Calculated properties

As_N–Li_Ga in α-gallium(III) nitride (charge -1, spin 1/2, about C3v symmetry, nucleus: Ga with 4 N at 1.90 to 1.97 Å and 1 Li at 2.64 Å, 4.64 Å from the atom with the most spin, mean of 3 alike) was studied in HSE06 (remark: the isotropic part lacks core polarization), where its Fermi contact term for ⁶⁹Ga equals 0.35 MHz and its axial hyperfine coupling constant b of ⁶⁹Ga (with A∥ = a + 2b) equals 3.10 MHz. Within PBEsol on HSE06 geometries, Ca on Ga's site next to F on O's site in beta-Ga2O3 (C2/m) (charge +1, spin 1/2, on the O site with 3 Ga at a mean 1.91 Å and the Ga site with 6 O at a mean 2.00 Å, about C1 symmetry, nucleus: Ga with 6 O at 1.94 to 2.08 Å, 4.4 Å from the atom with the most spin) (remark: the isotropic part lacks core polarization) is found to have a Fermi contact term for ⁶⁹Ga of -12.4 MHz and an axial hyperfine coupling constant b of ⁶⁹Ga (with A∥ = a + 2b) of 0.77 MHz. A Hf_Ga center in ZB gallium(III) arsenide (charge 0, spin 1/2, about D2 symmetry, nucleus: Ga with 4 As at 2.45 to 2.46 Å, 4.04 Å from the atom with the most spin, mean of 4 alike) was studied in HSE06 (remark: the isotropic part lacks core polarization), where its Fermi contact term for ⁶⁹Ga equals 106 MHz and its axial hyperfine coupling constant b of ⁶⁹Ga (with A∥ = a + 2b) equals 1.87 MHz.